{"compound": "W4Mo", "space_group": "P-1", "method": "PET-OMat-S (machine-learned potential)", "atomic volume [Å3/atom]": 16.1}
{"compound": "cubic perovskite BaMoO3", "system": "uniaxial strain ∥ [111]: -3%", "method": "HSE06", "atomic volume [Å3/atom]": 12.8}
{"compound": "Mg2LaAg", "space_group": "F-43m, No. 216", "method": "HSE06", "density of states N(E) averaged over approximately EF ± 0.2 eV [states/eV per atom]": 0.382, "average Fermi velocity [10⁵ m/s]": 4.186}
{"compound": "Ga2BAs3", "space_group": "I-4m2, No. 119", "system": "+1.5% biaxial strain parallel to (001)", "method": "PET-MAD-S 1.6+D3(BJ) (machine-learned potential)", "atomic volume [Å3/atom]": 19.5}
{"compound": "ordered In0.5Ga0.5As0.5Sb0.5", "space_group": "P4mm, No. 99", "system": "+0.75% biaxial strain parallel to (001)", "method": "HISS+SOC", "calculated Eg [eV]": 0.00}
{"compound": "K5AuI4", "space_group": "C2/m, No. 12", "method": "r²SCAN+rVV10", "formation energy [eV atom⁻¹]": -1.54}
{"compound": "Ga3AlSbP2N", "space_group": "Pmm2, No. 25", "method": "HSE06", "bulk modulus B0 [GPa]": 88}
{"compound": "ordered Ga0.5Al0.5N", "space_group": "P3m1, No. 156", "system": "under 6 GPa pressure", "method": "GGA-PBEsol", "ΔV/V [%]": -2.845}
{"compound": "EuNiGe3", "space_group": "I4mm, No. 107", "method": "GGA-PBEsol", "atomic volume [Å3/atom]": 17.9}
{"compound": "V2Co3", "space_group": "I4/mmm", "system": "at 4 GPa", "method": "SevenNet-l3i5 (machine-learned potential)", "lowest zone-center optical phonon frequency (negative if imaginary) [1/cm]": 111.1}
{"compound": "ordered ZnSe0.4Te0.6", "space_group": "I-4m2, No. 119", "method": "r²SCAN", "D_calc [g cm⁻³]": 5.506, "⟨dNN⟩ [Å]": 2.548, "a-axis length [Å]": 4.208, "c [Å]": 29.56, "mean distance between the zinc site and the 4 closest atoms [Å]": 2.573}
{"compound": "ordered Mg0.6Zn0.4O", "space_group": "R-3m, No. 166", "method": "WC", "direction-averaged hole mass mh (harmonic mean) [m_0]": 1.121}
{"compound": "AgHfPd2", "space_group": "P4/mmm, No. 123", "method": "GGA-PBEsol", "formation energy [eV atom⁻¹]": -0.57}
{"compound": "CoPS", "space_group": "Pmn21, No. 31", "method": "GGA-PBEsol", "atomic volume [Å3/atom]": 13.0}
{"compound": "TiWO5", "space_group": "Amm2, No. 38", "method": "HISS", "remark": "doubtful", "calculated minimum direct band gap [eV]": 1.836}
{"compound": "CsSnH", "space_group": "P21/m, No. 11", "method": "HSE06", "calculated minimum direct band gap [eV]": 1.138}
{"compound": "Sc2AuAl3", "space_group": "R-3m, No. 166", "method": "MACE-MPA-0 (machine-learned potential)", "lowest zone-center optical phonon frequency (negative if imaginary) [1/cm]": 81.43}
{"compound": "BN", "space_group": "P-6m2", "method": "r²SCAN+rVV10", "structural energy difference relative to the P63/mmc form [meV atom⁻¹]": -0.60}
{"compound": "NiCuIn4", "space_group": "P4/mmm", "system": "at 6 GPa", "method": "PET-MAD-S 1.6 (machine-learned potential)", "atomic volume [Å3/atom]": 18.8}
{"compound": "LuInB2O6", "space_group": "R-3", "method": "DD-RSH-CAM", "calculated Eg [eV]": 7.70}
{"compound": "Si5C", "space_group": "P-6m2, No. 187", "method": "HISS", "calculated Eg [eV]": 0.00}
{"compound": "TeSe2", "space_group": "C2, No. 5", "system": "uniaxial strain ∥ [010]: -3%", "method": "rVV10", "remark": "doubtful: it relaxed to a cell whose proportions differ from the given one's by over 8%", "calculated Eg [eV]": 0.29}
{"compound": "ordered SrCaMgAs0.5P1.5", "space_group": "Cm, No. 8", "system": "shear strain of +0.75% between the [001] and [010] directions", "method": "r²SCAN", "lowest zone-center optical phonon frequency (negative if imaginary) [1/cm]": 84.12}
{"compound": "Ca2SnF8", "space_group": "C2/m, No. 12", "system": "shear strain of +0.75% between the [010] and [001] directions", "method": "SCAN+rVV10", "strain energy per atom [meV atom⁻¹]": 0.034, "σ_shear [GPa]": 0.102}